Simulation summary

According to DFT-LDA, the (100) surface of HfMn2P2 [I4/mmm] (5.7 Å film) has a DOS within ~0.2 eV of EF of 1.058 states/eV per atom, a spin polarisation near the Fermi level of -19.70 % and a maximum site-projected spin moment of 0.643 Bohr magnetons. At the HSE06 hybrid DFT level, a PdZn5(110) slab [Amm2, orthorhombic] (t_film = 3.5 Å) (remark: doubtful) shows a DOS within ~0.2 eV of EF of 0.293 states/eV per atom. According to DFT (PBEsol), an InBi3Te4(100) slab [I4/mmm, tetragonal] (t_film = 9.6 Å) has a DOS within ~0.2 eV of EF of 0.467 states/eV per atom. According to r2SCAN meta-GGA, a Co5Ga4Al(101) slab [P4/mmm, tetragonal] (t_film = 11.1 Å) (remark: doubtful) has a DOS within ~0.2 eV of EF of 0.388 states/eV per atom, a spin polarisation near the Fermi level of 14.68 % and a maximum site-projected spin moment of 1.871 Bohr magnetons.